Task: estimate the RPBE on rescaled rev-vdW-DF2 geometries result for a single Mg_Al defect in the first atomic layer of RhAl(110) (Al/Rh termination) (remark: the same calculation in rev-vdW-DF2 missed its lab check on pure metals).
Answer: ΔE_sub (Mg from Mg(s), Al to Al(s)) 0.50 eV and segregation energy relative to the equivalent site 4.3 Å below the surface (negative if this site is favored) -0.29 eV

Task: estimate the r²SCAN+rVV10 result for Gd,Ta-codoped polar orthorhombic Hf0.5Zr0.5O2 (Pca2₁) with 3.12% Gd and 3.12% Ta on the cation sites (σ = 0, single SQS configuration, Hf15Zr15GdTaO64).
Answer: mean Bader net atomic charge on gadolinium 2.21 e, mean Bader net atomic charge on hafnium 2.73 e, mean Bader net atomic charge on zirconium 2.69 e, mean Bader net atomic charge on tantalum 3.04 e and mean Bader net atomic charge on oxygen -1.35 e

Task: estimate the r²SCAN+rVV10 result for a Ni atom (bonded to 4 C, and to Al and 2 Ru of the surface) of intact adsorbed NiCp2 on pristine RuAl (110) facet (adsorption density 1.00 nm⁻²) (remark: partly dissociated, with a bond stretched by over 18%).
Answer: minimum bond distance r_min(Ni–C) 2.01 Å, maximum Ni–C bond length 2.26 Å, distance from adsorbate Ni to the bonded surface Al atom 2.38 Å, d_min(Ni_ads–Ru_surf) 2.48 Å, d_max(Ni–Ru_surf) 2.49 Å and height above the topmost non-hydrogen atom of the adsorbate-free surface 1.9 Å

Q: What does HSE06 give for an As dangling bond (backed by one As, one Ga and one In) near the interface of Al2O3 on As-terminated In0.5Ga0.5As(001) (1.4 Å into the In0.5Ga0.5As from interface 2, the lower As-terminated (001) face of In0.5Ga0.5As against Al2O3, total charge +1, reaction: As-H + H in a bond of the channel → bare As + H2) (remark: one path at one site in one model; the bonds that change differ from those named; an end point may not be fully relaxed; more than one step, with one saddle converged; the reactants have a lower arrangement; not checked against measurements)?
A: The ΔE‡ (forward) is 1.74 eV.

Task: estimate the r²SCAN+rVV10 result for monoclinic (P21/c) Hf0.5Zr0.5O2 with Ca on 3.12% of the cation sites, compensating vacancies on 1.56% of the O sites and uncompensated vacancies on 3.12% of the O sites (stress-free, one quasi-random Zr16Hf15CaO61 cell).
Answer: monoclinic angle β 99.0 deg and unit-cell volume per cation site 34.73 Å^3

Q: What does r²SCAN+rVV10 give for the etch reaction MgCl2(s) + 2 CH3OH(g) → Mg(OCH3)2(g) + 2 HCl(g) of bulk solid phase of MgCl2 in R-3m?
A: The ΔE_rxn per atom removed (overall reaction) is 4.47 eV.

Q: What does r²SCAN+rVV10 give for hydroxylated wurtzite ZnO(0001) (5.6 bridging OH per nm²) with adsorbed PH3 (adsorbed as the whole molecule, 0.92 per square nanometre) (remark: not checked against measurements; the slab has an unscreened polarization field; a bond of the surface opens)?
A: The E_ad (negative values indicate attraction to the surface) is -0.49 eV.

Q: What does HISS + one-dimensional multiphonon theory with HSE06 coupling give for a C vacancy in C in Fd-3m (M_tot = 3 μ_B at q = -1, M_tot = 2 μ_B at q = -2) (remark: from an extrapolated curve; other routes probably dominate; such values missed their lab check badly, and real capture can be far faster)?
A: The electron capture cross section by direct multiphonon emission at 300 K for the defect in charge state -1 is 3.5e-22 cm².

Q: What does HSE06//r²SCAN+rVV10 give for the reaction HCl(g) → HCl(surface, split or whole) on hydroxylated monoclinic HfO2(-111), with 2.3 terminal OH and 2.3 bridging OH per nm², after adsorbing 4.6 HCl per nm² (1.31 nm² cell) (remark: not checked against measurements)?
A: The integral reaction energy at this coverage, averaged from zero coverage is -1.32 eV and the mean ΔE_rxn from 3.1 nm⁻² up to this coverage is -0.93 eV.

Q: What does optB88-vdW//r²SCAN+rVV10 give for aniline adsorbed on amorphous SiO2 with 4.1 OH/nm² (in-plane cell area 1.45 nm²) (remark: not checked against measurements; one patch of a glass that a learned potential made; the slab has a lower form)?
A: The molecular adsorption energy (negative if bound) is -1.30 eV.

Task: estimate the RPBE//rev-vdW-DF2 result for the migration of CH3CH(CH2)CH3 from adsorbed Al(CH3CH(CH2)CH3)(acac) onto the Al/Sc-terminated Al3Sc(111) surface to leave adsorbed Al(acac) (acac: acetylacetonate).
Answer: reaction barrier measured from the adsorbed reactant 0.63 eV

Task: estimate the PBEsol + Boltzmann transport result for bcc Mo(100) roughened by 0.5 monolayer of its own atoms on random lattice sites (mean over 2 configurations, 159 Å² surface unit cell) (remark: the same calculation in r2SCAN missed its lab check; the bare face reconstructs in this cell).
Answer: diffuse scattering fraction 1 - p (0 for specular scattering) 0.809 and thickness-normalised excess resistivity Δρ·d for one surface of a thick film 9.91 μΩ cm nm

Task: estimate the B2GP-PLYP-D3(BJ)//ωB97X-D3(BJ) result for dissociative electron attachment to gas-phase SnO(OH) producing SnO⁻ and OH (remark: not checked against measurements).
Answer: minimum energy thermochemically required for the reaction at 0 K 1.10 eV

Task: estimate the r2SCAN result for an O atom (bonded to 3 In and 1 Ga; 3.06 Å from the defect) at interstitial H (charge -1; as a hydroxyl; nearest metals Ga at 2.4 Å, In at 2.4 Å, Zn at 2.5 Å, Zn at 2.7 Å and In at 3.1 Å) in amorphous mixed oxide of indium, gallium and zinc in the atomic proportions 2:2:1 (remark: such values missed their lab check; a learned potential made the glass; metals trap two of the electrons, and in HSE06 such forms are almost never as stable as charge +1; includes a lasting rearrangement of the glass).
Answer: ¹⁷O quadrupole coupling constant (C_Q) 1.20 MHz and EFG asymmetry parameter η 0.66

Q: What does LDA give for (Ge, Ti)-codoped t-ZrO2 (P42/nmc) with dopants on 3.12% and 3.12% of cation sites, respectively (σ = 0, single SQS configuration, Zr30GeTiO64) (remark: not checked against measurements; the cell is held, and may deform if free)?
A: The mean high-frequency relative permittivity is 5.60.

Task: estimate the scalar-relativistic r²SCAN result for a free pair of neutral iron and mercury atoms (pair energy minus the sum of the isolated-atom energies, lowest state found) (remark: not checked against measurements).
Answer: interaction energy at a separation of 0.35 Å 7472.9 eV, interaction energy at a separation of 0.4 Å 5077.1 eV, interaction energy at a separation of 0.45 Å 3574.9 eV, interaction energy at a separation of 0.5 Å 2584.9 eV, interaction energy at a separation of 0.6 Å 1393.1 eV and interaction energy at a separation of 0.7 Å 769.9 eV